First-principles data

r2SCAN+rVV10 gives Na2TeO4 (sodium tellurate(VI)) in #60 a magnetization M of 0.0 μ_B/atom.
r2SCAN predicts that CuAl3O5 in Pmn21 has a magnetization M of 0.0 μ_B/atom.
r2SCAN gives TcAu2Tl5 in #11 a magnetization M of 0.0 μ_B/atom.
r2SCAN+rVV10 gives PtO(SO4) in #14 a magnetization M of 0.0 μ_B/atom.
r2SCAN+U gives Li4Ni3Mn3Nb2O16 in #1 (remark: the magnetic order is undecided) a magnetization M of 0.1 μ_B/atom.
r2SCAN+rVV10 gives Ta2O5 (ditantalum pentoxide) in #165 a magnetization M of 0.0 μ_B/atom.
r2SCAN+rVV10 predicts that PmTaBr8 in #123 (remark: 4f moments left out) has a magnetization M of 0.0 μ_B/atom.
r2SCAN+U+rVV10 predicts that Sr2CoO3Br in P21/m has a magnetization M of 0.0 μ_B/atom.